Calculated properties

rhombohedral BiInO3 [R3c]
functional: hybrid DFT (HSE06)
remark: doubtful: it includes the strain energy of another functional's geometry
formation energy from the elements: -1.38 eV atom⁻¹